InGaZnO4 in the amorphous state, O atom (bonded to 1 In and 3 Zn; 2.71 Å from the defect) at an O vacancy holding one H (charge +1; as H on metal; the missing O was bonded to 2 Ga and 1 Zn; nearest metals Zn at 2.2 Å, Ga at 2.2 Å, Ga at 2.4 Å, Zn at 2.8 Å and Ga at 3.2 Å) / LAK on r2SCAN geometries (remark: such values missed their lab check; a learned potential made the glass) / quadrupole coupling C_Q of ¹⁷O -2.76 MHz